DFT results

* Mg7ZnO8 in Pmmm, nitrogen replacing oxygen (site 1 of 4), 1 out of 16: r2SCAN0 M_tot per cell 1 Bohr magnetons
* Sc4Pd2AgIn in R-3m: GGA-PBEsol lowest zone-centre optic mode frequency (negative when imaginary) 31.79 cm⁻¹
* BaCo2Ge2 in I4/mmm, (100) surface, 9.9 Å film: r2SCAN meta-GGA (remark: doubtful: it includes the strain energy of another functional's geometry) surface formation energy 1.38 J m⁻²
* EuNiGe3 in I4mm: optPBE-vdW DOS within ~0.4 eV of EF 1.101 states/eV per atom, spin polarization P close to the Fermi level 71.84 %, max. atomic spin moment ms 6.492 Bohr magnetons
* SnGe2 in Imma, (110) face, slab thickness 9.9 Å, H-passivated: r2SCAN+rVV10 electron affinity 3.52 eV
* Mg2CdZn3S6 in Cm, neutral Zn vacancy (site 1 of 3), 48-atom cell: BEEF-vdW (remark: doubtful: the moment doesn't fit the electron count, so bands are partly filled on this k-mesh) theoretical largest energy gap near the Fermi level 2.330 eV, theoretical gap between the highest occupied and lowest unoccupied levels 0.000 eV
* Ir2PdGa3 in P4/mmm: WC (remark: doubtful: it includes the strain energy of another functional's geometry) formation energy from the elements -0.48 eV per atom
* FePd2Ni6 in C2/m, (100) face, d_slab = 10.2 Å: r2SCAN meta-GGA total magnetic moment per atom 0.93 μB/atom